DFT results

According to DFT-PBE, orthorhombic MoTi (Cmmm) has a ΔHf of -0.08 eV per atom.